{"formula": "Ag6 P2 S1 Te7", "sg": "Pm, no. 6", "xc": "PBEsol+D3", "remark": "doubtful: it includes the strain energy of another functional's geometry", "mixing enthalpy with respect to Pmn21 Ag₃PS₄ and Pmn21 Ag₃PTe₄ [meV per atom]": 7.590}